Simulation summary

With r²SCAN, we obtain for the (210) surface of vanadium nickel silicide (VNiSi) (Pnma) a workfunction of 4.82 eV.